Relaxed structures from a DFT study of Ag on Mg's site in MgZn7Se8 (F-43m)

They can include metastable forms and reference structures, such as a clean host or a free molecule. Learned potentials proposed many of the starting structures, and made any amorphous part.

A periodic cell (1 Ag, 3 Mg, 32 Se and 28 Zn atoms, charge +2, net moment 1 μB), relaxed in HSE06 with forces of up to 0.14 eV/Å left:
64
Lattice="0 11.4043 0 -11.4043 0 0 0 0 11.4043" pbc="T T T"
Zn -2.851 2.842 0.032
Zn -8.559 8.549 0.032
Zn -2.865 8.535 0.02
Ag -0.002 11.401 0.022
Se -4.266 1.418 1.427
Se -9.902 1.499 1.431
Se -1.421 4.281 1.42
Se -9.982 7.134 1.427
Se -7.12 9.979 1.42
Se -7.15 4.253 1.457
Se -4.254 7.148 1.468
Se -1.461 9.938 1.457
Zn -5.701 2.844 2.843
Zn -0.037 2.839 2.841
Zn -8.557 5.7 2.844
Zn -0.03 8.538 2.849
Zn -8.562 11.363 2.84
Zn -2.863 11.37 2.849
Zn -2.858 5.697 2.859
Zn -5.704 8.543 2.859
Se -7.168 1.456 4.229
Se -9.945 4.234 4.23
Se -1.426 1.415 4.264
Se -4.273 4.268 4.278
Se -7.133 7.127 4.28
Se -1.461 7.147 4.258
Se -4.255 9.941 4.258
Se -9.986 9.975 4.264
Zn -8.553 2.848 5.695
Zn -2.845 2.842 5.694
Zn -5.705 5.695 5.697
Mg 0 5.705 5.7
Zn -2.86 8.542 5.701
Zn -8.559 8.556 5.694
Mg -5.698 11.399 5.7
Zn -0.002 11.398 5.693
Se -9.972 1.427 7.113
Se -7.123 4.28 7.123
Se -4.275 7.126 7.134
Se -1.419 9.98 7.123
Se -4.222 1.458 7.172
Se -1.452 4.25 7.154
Se -9.943 7.179 7.172
Se -7.152 9.948 7.154
Zn -8.53 0.026 8.526
Zn -11.372 2.871 8.525
Zn -5.696 2.852 8.544
Zn -8.549 5.706 8.544
Zn -2.848 5.702 8.55
Zn -5.699 8.553 8.55
Zn -0.04 8.555 8.561
Zn -2.845 11.361 8.56
Se -1.431 1.488 9.918
Se -4.229 4.238 9.942
Se -7.163 7.173 9.942
Se -9.915 9.97 9.92
Se -7.109 1.429 9.969
Se -9.97 4.292 9.969
Se -1.425 7.136 9.988
Se -4.265 9.976 9.987
Zn -8.522 2.878 11.36
Zn -11.403 5.699 11.398
Mg -5.698 5.704 11.403
Zn -5.701 11.401 11.398

The host's own cell (MgZn7Se8), relaxed in DD-RSH-CAM with the lattice held:
{"group": "F-43m", "cell": {"a": 11.404}, "sites": [["Mg", "4a", 0, 0, 0], ["Se", "16e", 0.1251, 0.1251, 0.3749], ["Se", "16e", 0.1271, 0.1271, 0.8729], ["Zn", "4b", 0, 0, 0.5], ["Zn", "24g", 0, 0.25, 0.75]]}

A periodic cell (1 Ag, 3 Mg, 32 Se and 28 Zn atoms, charge +3), relaxed in DD-RSH-CAM with forces of up to 0.12 eV/Å left:
64
Lattice="0 11.4043 0 -11.4043 0 0 0 0 11.4043" pbc="T T T"
Zn -5.711 0 -0.001
Zn -2.859 2.837 0.048
Mg -5.704 5.703 0.01
Zn -0.01 5.7 0
Zn -2.871 8.542 0.031
Zn -8.568 8.553 0.049
Se -4.273 1.41 1.43
Se -9.909 1.491 1.442
Se -1.429 4.281 1.423
Se -10.001 7.14 1.429
Se -7.123 9.982 1.423
Se -1.45 9.969 1.442
Se -7.156 4.253 1.451
Se -4.267 7.14 1.459
Zn -5.708 2.844 2.846
Zn -8.569 5.704 2.843
Zn -0.049 2.84 2.851
Zn -2.867 5.7 2.863
Zn -5.704 8.54 2.863
Zn -0.042 8.539 2.865
Zn -8.564 11.353 2.857
Zn -2.875 11.371 2.868
Se -7.168 1.456 4.236
Se -9.954 4.24 4.235
Se -1.434 1.413 4.265
Se -4.285 4.27 4.277
Se -7.143 7.127 4.275
Se -1.466 7.138 4.266
Se -4.272 9.943 4.267
Se -10 9.973 4.266
Zn -8.561 2.849 5.701
Zn -2.853 2.845 5.696
Zn -5.716 5.698 5.705
Mg -0.017 5.704 5.7
Zn -2.868 8.539 5.702
Zn -8.567 8.556 5.698
Mg -5.703 11.395 5.7
Zn -0.01 11.403 5.701
Se -9.985 1.431 7.11
Se -7.13 4.28 7.127
Se -1.46 4.256 7.149
Se -4.283 7.126 7.135
Se -7.152 9.949 7.148
Se -1.429 9.98 7.12
Se -4.238 1.458 7.163
Se -9.954 7.169 7.164
Zn -8.528 0.042 8.521
Zn -11.379 2.873 8.526
Zn -5.7 2.854 8.552
Zn -8.563 5.702 8.556
Zn -2.85 5.709 8.561
Zn -5.707 8.555 8.56
Zn -0.049 8.555 8.561
Zn -2.864 11.353 8.56
Se -1.45 1.487 9.907
Se -4.236 4.241 9.949
Se -9.908 9.97 9.904
Se -7.115 1.431 9.973
Se -9.986 4.29 9.973
Se -1.432 7.142 9.992
Se -7.17 7.17 9.95
Se -4.274 9.974 9.993
Ag -11.398 0.008 11.395
Zn -8.535 2.873 11.362

A periodic cell (1 Ag, 3 Mg, 32 Se and 28 Zn atoms, charge +3), relaxed in DD-RSH-CAM with forces of up to 0.14 eV/Å left:
64
Lattice="0 11.4043 0 -11.4043 0 0 0 0 11.4043" pbc="T T T"
Zn -5.716 0 0
Mg -5.705 5.704 0
Zn -0.007 5.696 -0.001
Zn -2.878 8.534 0.024
Ag -0.008 11.396 0.005
Zn -2.858 2.845 0.052
Zn -8.563 8.553 0.051
Se -4.283 1.417 1.43
Se -9.902 1.505 1.439
Se -1.43 4.291 1.426
Se -9.995 7.131 1.427
Se -7.117 9.976 1.428
Se -7.155 4.258 1.452
Se -4.261 7.147 1.464
Se -1.485 9.928 1.48
Zn -5.715 2.847 2.854
Zn -0.055 2.846 2.853
Zn -8.566 5.7 2.852
Zn -2.872 5.697 2.865
Zn -5.709 8.535 2.866
Zn -0.031 8.532 2.872
Zn -8.56 11.351 2.855
Zn -2.881 11.379 2.873
Se -7.176 1.451 4.232
Se -9.959 4.236 4.228
Se -1.436 1.416 4.274
Se -4.289 4.269 4.279
Se -7.142 7.122 4.279
Se -1.471 7.146 4.256
Se -4.263 9.938 4.259
Se -9.994 9.975 4.276
Mg -5.705 0 5.699
Zn -0.007 0 5.706
Zn -2.861 2.848 5.704
Zn -8.555 2.858 5.693
Zn -5.718 5.694 5.709
Mg -0.005 5.705 5.699
Zn -8.564 8.547 5.704
Zn -2.873 8.534 5.706
Se -9.971 1.438 7.105
Se -7.134 4.278 7.127
Se -1.46 4.258 7.147
Se -4.288 7.122 7.137
Se -7.153 9.949 7.144
Se -1.432 9.977 7.11
Se -4.234 1.451 7.169
Se -9.958 7.174 7.169
Zn -8.518 0.046 8.512
Zn -11.367 2.887 8.513
Zn -5.695 2.861 8.546
Zn -8.556 5.709 8.55
Zn -2.859 5.701 8.559
Zn -5.716 8.546 8.558
Zn -0.054 8.553 8.555
Zn -2.861 11.349 8.554
Se -1.444 1.503 9.897
Se -9.901 9.97 9.895
Se -7.11 1.441 9.962
Se -4.232 4.236 9.956
Se -9.973 4.294 9.967
Se -1.434 7.133 9.989
Se -7.177 7.172 9.955
Se -4.284 9.973 9.987
Zn -8.521 2.886 11.358

A periodic cell (1 Ag, 3 Mg, 32 Se and 28 Zn atoms, charge +2, net moment 1 μB), relaxed in DD-RSH-CAM:
64
Lattice="0 11.4043 0 -11.4043 0 0 0 0 11.4043" pbc="T T T"
Zn -2.857 2.849 0.043
Zn -8.552 8.544 0.044
Zn -2.872 8.528 0.021
Ag -0.005 11.398 0.023
Se -4.27 1.417 1.432
Se -9.889 1.512 1.438
Se -1.424 4.288 1.423
Se -9.983 7.131 1.431
Se -7.113 9.977 1.423
Se -7.141 4.262 1.452
Se -4.264 7.138 1.464
Se -1.472 9.928 1.468
Zn -5.702 2.846 2.845
Zn -0.047 2.848 2.848
Zn -8.555 5.7 2.846
Zn -8.553 11.353 2.847
Zn -2.86 5.698 2.862
Zn -5.704 8.541 2.862
Zn -0.032 8.53 2.856
Zn -2.871 11.368 2.856
Se -7.162 1.449 4.236
Se -9.951 4.24 4.237
Se -1.43 1.413 4.267
Se -4.274 4.268 4.279
Se -7.132 7.127 4.281
Se -1.456 7.137 4.269
Se -4.265 9.945 4.269
Se -9.987 9.971 4.267
Zn -2.848 2.844 5.694
Zn -8.549 2.851 5.693
Mg -11.401 5.704 5.7
Zn -5.705 5.695 5.697
Zn -2.862 8.54 5.699
Zn -8.557 8.553 5.693
Mg -5.698 11.403 5.7
Zn -0.004 11.396 5.691
Se -9.971 1.428 7.107
Se -7.122 4.28 7.124
Se -1.448 4.259 7.145
Se -4.276 7.126 7.134
Se -7.143 9.953 7.145
Se -1.423 9.977 7.117
Se -4.228 1.451 7.166
Se -9.949 7.174 7.166
Zn -8.517 0.037 8.513
Zn -11.362 2.885 8.511
Zn -5.695 2.855 8.541
Zn -8.546 5.707 8.541
Zn -2.85 5.702 8.548
Zn -5.699 8.551 8.548
Zn -0.05 8.549 8.553
Zn -2.851 11.351 8.552
Se -1.438 1.502 9.903
Se -4.233 4.243 9.948
Se -7.158 7.169 9.949
Se -9.901 9.963 9.905
Se -7.102 1.431 9.968
Se -9.968 4.299 9.968
Se -1.429 7.133 9.989
Se -4.268 9.972 9.989
Zn -8.509 2.891 11.35
Mg -5.699 5.703 11.4
Zn 0 5.7 11.398
Zn -5.7 11.399 11.398

A periodic cell (1 Ag, 3 Mg, 32 Se and 28 Zn atoms, charge +1, net moment 2 μB), relaxed in DD-RSH-CAM:
64
Lattice="0 11.4043 0 -11.4043 0 0 0 0 11.4043" pbc="T T T"
Zn -2.859 2.852 0.043
Zn -8.55 8.543 0.043
Zn -2.863 8.538 0.024
Ag -0.013 11.388 0.021
Se -4.273 1.415 1.431
Se -9.895 1.509 1.444
Se -7.142 4.262 1.447
Se -1.425 4.286 1.421
Se -9.987 7.13 1.43
Se -7.117 9.976 1.422
Se -4.268 7.134 1.457
Se -1.477 9.925 1.475
Zn -5.696 2.852 2.845
Zn -8.552 5.706 2.845
Zn -0.048 2.85 2.854
Zn -2.861 5.701 2.861
Zn -5.702 8.54 2.861
Zn -0.026 8.539 2.862
Zn -8.551 11.358 2.85
Zn -2.867 11.375 2.863
Se -7.16 1.453 4.235
Se -9.951 4.241 4.235
Se -1.433 1.414 4.27
Se -4.277 4.268 4.278
Se -7.133 7.123 4.278
Se -1.456 7.133 4.268
Se -4.271 9.944 4.269
Se -9.984 9.971 4.269
Mg -5.7 0 5.699
Zn -8.549 2.853 5.696
Zn -2.844 2.85 5.695
Mg -11.402 5.704 5.7
Zn -5.701 5.699 5.699
Zn -2.862 8.539 5.7
Zn -8.55 8.556 5.692
Zn 0.001 11.4 5.693
Se -9.97 1.427 7.106
Se -7.124 4.278 7.123
Se -1.447 4.258 7.145
Se -4.278 7.12 7.131
Se -7.141 9.95 7.142
Se -1.425 9.974 7.115
Se -4.235 1.451 7.159
Se -9.948 7.167 7.159
Zn -8.513 0.035 8.513
Zn -11.357 2.885 8.515
Zn -5.698 2.853 8.544
Zn -8.545 5.705 8.543
Zn -2.846 5.704 8.55
Zn -5.692 8.553 8.549
Zn -0.045 8.545 8.553
Zn -2.853 11.355 8.551
Se -1.444 1.503 9.9
Se -4.239 4.242 9.947
Se -7.158 7.164 9.947
Se -9.9 9.957 9.901
Se -7.107 1.428 9.969
Se -9.969 4.295 9.969
Se -1.432 7.13 9.986
Se -4.271 9.969 9.985
Zn -8.51 2.891 11.356
Zn -11.402 5.707 11.401
Mg -5.697 5.705 11.4
Zn -5.694 11.402 11.401

A periodic cell (1 Ag, 3 Mg, 32 Se and 28 Zn atoms, charge -1), relaxed in DD-RSH-CAM:
64
Lattice="0 11.4043 0 -11.4043 0 0 0 0 11.4043" pbc="T T T"
Zn -8.556 2.845 0.021
Zn -2.842 8.556 0.017
Ag -0.009 11.398 0.01
Se -4.273 1.431 1.424
Se -7.132 4.272 1.442
Se -1.429 4.274 1.425
Se -9.968 7.129 1.423
Se -4.262 7.139 1.447
Se -7.127 9.971 1.425
Se -9.913 1.489 1.483
Se -1.491 9.911 1.489
Zn -8.556 0.022 2.841
Zn -11.383 2.84 2.842
Zn -5.704 2.85 2.846
Zn -8.553 5.698 2.847
Zn -2.848 5.703 2.848
Zn -5.702 8.55 2.848
Zn -0.017 8.558 2.843
Zn -2.849 11.379 2.844
Se -1.427 1.427 4.272
Se -7.137 1.45 4.264
Se -9.952 4.264 4.261
Se -4.272 4.275 4.271
Se -7.126 7.128 4.275
Se -1.448 7.141 4.263
Se -4.266 9.95 4.263
Se -9.967 9.976 4.271
Mg -5.696 0.002 5.696
Zn -8.556 2.847 5.701
Zn -2.846 2.85 5.702
Mg -11.397 5.707 5.696
Zn -5.702 5.698 5.7
Zn -8.551 8.554 5.703
Zn -2.85 8.553 5.701
Zn -11.402 11.399 5.701
Se -9.97 1.427 7.127
Se -4.262 1.45 7.135
Se -7.127 4.276 7.126
Se -1.442 4.27 7.133
Se -9.951 7.138 7.136
Se -4.276 7.127 7.124
Se -7.13 9.956 7.131
Se -1.426 9.971 7.127
Zn -2.849 5.697 8.55
Zn -2.841 0.022 8.557
Zn -5.702 2.845 8.553
Zn -0.02 2.843 8.558
Zn -8.553 5.701 8.553
Zn -11.377 8.558 8.56
Zn -5.701 8.553 8.551
Zn -8.558 11.374 8.557
Se -1.483 1.487 9.913
Se -4.266 4.266 9.949
Se -7.135 7.139 9.949
Se -9.918 9.921 9.918
Se -7.128 1.427 9.969
Se -9.97 4.276 9.971
Se -1.425 7.128 9.966
Se -4.271 9.975 9.969
Zn -2.846 2.844 11.376
Mg -5.696 5.708 11.395
Zn 0.001 5.701 11.402
Zn -8.559 8.558 11.375
Zn -5.702 11.4 11.401

A periodic cell (1 Ag, 3 Mg, 32 Se and 28 Zn atoms, net moment 1 μB), relaxed in DD-RSH-CAM:
64
Lattice="0 11.4043 0 -11.4043 0 0 0 0 11.4043" pbc="T T T"
Mg -5.706 5.701 0.002
Zn -8.514 8.515 0.01
Zn -2.858 8.544 0.028
Se -4.273 1.427 1.427
Se -9.891 1.478 1.429
Se -7.158 4.244 1.445
Se -1.435 4.288 1.416
Se -9.975 7.126 1.429
Se -7.098 9.959 1.423
Se -4.264 7.131 1.46
Se -1.48 9.919 1.483
Zn -5.708 2.838 2.843
Zn -0.051 2.827 2.818
Zn -8.563 5.691 2.844
Zn -0.031 8.541 2.844
Zn -8.551 11.344 2.832
Zn -2.864 11.369 2.844
Zn -2.852 5.701 2.867
Zn -5.692 8.536 2.872
Se -7.178 1.442 4.228
Se -9.964 4.217 4.221
Se -1.432 1.408 4.266
Se -4.28 4.263 4.271
Se -7.137 7.114 4.275
Se -1.449 7.139 4.274
Se -4.261 9.948 4.275
Se -9.987 9.966 4.27
Mg -5.703 0.012 5.691
Zn -8.572 2.831 5.701
Zn -2.839 2.848 5.695
Mg -11.382 5.704 5.694
Zn -5.7 5.695 5.697
Zn -8.551 8.557 5.698
Zn -2.84 8.559 5.719
Zn -11.399 11.401 5.705
Se -9.982 1.423 7.137
Se -4.244 1.45 7.144
Se -7.137 4.269 7.108
Se -1.443 4.272 7.127
Se -4.273 7.128 7.121
Se -7.136 9.957 7.132
Se -1.415 9.99 7.15
Se -9.955 7.171 7.16
Zn -8.526 0.005 8.542
Zn -5.689 2.864 8.533
Zn -0.017 2.867 8.547
Zn -8.545 5.708 8.538
Zn -2.84 5.712 8.546
Zn -5.692 8.559 8.546
Zn -2.836 0.021 8.583
Zn -11.396 8.584 8.596
Se -1.48 1.538 9.948
Se -4.269 4.282 9.937
Se -7.129 7.138 9.938
Se -7.096 1.429 9.958
Se -9.977 4.293 9.956
Se -1.423 7.137 9.981
Se -9.847 9.938 9.961
Se -4.264 9.974 9.976
Zn -8.523 2.874 11.339
Zn -2.888 2.881 11.397
Zn -11.397 5.708 11.4
Zn -5.686 11.401 11.4
Ag -0.009 11.394 11.372

A periodic cell (1 Ag, 3 Mg, 32 Se and 28 Zn atoms, charge +2, net moment 3 μB), relaxed in DD-RSH-CAM with forces of up to 0.10 eV/Å left:
64
Lattice="0 11.4043 0 -11.4043 0 0 0 0 11.4043" pbc="T T T"
Mg -5.686 5.715 0.007
Zn -2.884 2.878 0.064
Zn -8.523 8.517 0.064
Se -4.298 1.429 1.421
Se -7.148 4.252 1.449
Se -1.424 4.287 1.424
Se -9.971 7.103 1.421
Se -4.219 7.181 1.449
Se -7.113 9.977 1.425
Se -9.91 1.491 1.52
Se -1.483 9.918 1.464
Zn -2.882 0.082 2.875
Zn -5.701 2.863 2.858
Zn -0.051 2.885 2.882
Zn -8.538 5.699 2.858
Zn -2.853 5.703 2.857
Zn -11.319 8.519 2.875
Zn -5.697 8.548 2.857
Zn -8.516 11.351 2.882
Se -1.449 7.178 4.225
Se -4.223 9.952 4.226
Se -1.417 1.425 4.278
Se -7.151 1.462 4.253
Se -9.94 4.249 4.253
Se -4.27 4.282 4.276
Se -7.119 7.131 4.276
Se -9.976 9.984 4.278
Zn -11.401 0 5.7
Zn -8.552 2.849 5.717
Zn -2.845 2.853 5.693
Zn -5.701 5.7 5.703
Mg -0.015 5.714 5.692
Zn -2.855 8.547 5.701
Zn -8.548 8.556 5.693
Mg -5.687 11.386 5.692
Se -9.985 1.417 7.124
Se -7.123 4.278 7.129
Se -4.273 7.127 7.122
Se -1.425 9.977 7.112
Se -4.239 1.456 7.152
Se -1.441 4.234 7.15
Se -9.945 7.163 7.153
Se -7.166 9.96 7.151
Zn -8.537 0.044 8.535
Zn -5.705 2.846 8.548
Zn -11.357 2.865 8.535
Zn -8.555 5.696 8.547
Zn -2.853 5.684 8.529
Zn -5.717 8.548 8.529
Zn -0.063 8.519 8.52
Zn -2.882 11.338 8.52
Se -1.506 1.468 9.929
Se -4.245 4.242 9.944
Se -7.159 7.156 9.943
Se -9.933 9.895 9.929
Se -7.125 1.423 9.979
Se -9.978 4.275 9.978
Se -1.424 7.099 9.96
Se -4.302 9.977 9.959
Zn -2.889 8.512 11.292
Ag -11.369 0.033 11.4
Zn -5.709 0 11.396
Zn -8.525 2.876 11.364
Zn -11.401 5.691 11.397
